Within r2SCAN+rVV10, LaPbNaCl6 (P3) is found to have a lowest zone-center optical phonon frequency of 38 1/cm, a top of the phonon spectrum at Γ with the LO–TO correction applied of 243 1/cm and a mean polar phonon frequency of 65 1/cm.

Within r2SCAN+rVV10, double perovskite YBa2SbO6 (Fm-3m) is found to have a lowest zone-center optical phonon frequency of 20 1/cm and a top of the phonon spectrum at Γ with the LO–TO correction applied of 770 1/cm.

Within r2SCAN+D4, Zr2ScO5Br (Pmn21) is found to have a lowest zone-center optical phonon frequency of 39 1/cm, a top of the phonon spectrum at Γ with the LO–TO correction applied of 726 1/cm and a smallest principal static dielectric constant of 8.29.

Within r2SCAN+rVV10, BaNaP (P63/mmc) is found to have a lowest zone-center optical phonon frequency of -31 1/cm and a top of the phonon spectrum at Γ with the LO–TO correction applied of 306 1/cm.

Within r2SCAN+rVV10, ZrSrN2 (P63/mmc) is found to have a lowest zone-center optical phonon frequency of 74 1/cm, a top of the phonon spectrum at Γ with the LO–TO correction applied of 610 1/cm and a mean polar phonon frequency of 136 1/cm.

Al2SrTe4 (I422) was studied in r2SCAN+rVV10, where its lowest zone-center optical phonon frequency equals 40 1/cm and its top of the phonon spectrum at Γ with the LO–TO correction applied equals 354 1/cm.

Within r2SCAN+rVV10, Bi2YSe4Cl (C2/m) is found to have a lowest zone-center optical phonon frequency of 22 1/cm, a top of the phonon spectrum at Γ with the LO–TO correction applied of 233 1/cm and a mean polar phonon frequency of 25 1/cm.

Within r2SCAN+rVV10, PdNa2As2 (Cmcm) is found to have a lowest zone-center optical phonon frequency of 19 1/cm and a top of the phonon spectrum at Γ with the LO–TO correction applied of 301 1/cm.

TaCu2KS4 (P2) was studied in r2SCAN+rVV10, where its lowest zone-center optical phonon frequency equals 85 1/cm and its top of the phonon spectrum at Γ with the LO–TO correction applied equals 436 1/cm.

CuInSi2As4 (I-4) was studied in r2SCAN+rVV10, where its lowest zone-center optical phonon frequency equals 69 1/cm and its top of the phonon spectrum at Γ with the LO–TO correction applied equals 407 1/cm.

Within r2SCAN+rVV10, HfCu2Ba2Se5 (C2/m) is found to have a lowest zone-center optical phonon frequency of 33 1/cm, a top of the phonon spectrum at Γ with the LO–TO correction applied of 219 1/cm and a mean polar phonon frequency of 52 1/cm.

Within r2SCAN+rVV10, Cs2B2S3O13 (P21/c) is found to have a lowest zone-center optical phonon frequency of 26 1/cm and a top of the phonon spectrum at Γ with the LO–TO correction applied of 1384 1/cm.

NiBaO2 (Cmcm) was studied in r2SCAN+rVV10, where its lowest zone-center optical phonon frequency equals 49 1/cm, its top of the phonon spectrum at Γ with the LO–TO correction applied equals 613 1/cm and its mean polar phonon frequency equals 58 1/cm.

hexagonal RuZrAs was studied in r2SCAN, where its lowest zone-center optical phonon frequency equals -26 1/cm and its highest zone-centre vibrational wavenumber excluding the longitudinal-optical (LO) shift equals 261 1/cm.

Within r2SCAN+rVV10, β-PbO (Pbcm) is found to have a lowest zone-center optical phonon frequency of 57 1/cm and a top of the phonon spectrum at Γ with the LO–TO correction applied of 534 1/cm.

Within r2SCAN+rVV10, MgNaPO4 (Pnma) is found to have a lowest zone-center optical phonon frequency of 84 1/cm and a top of the phonon spectrum at Γ with the LO–TO correction applied of 1176 1/cm.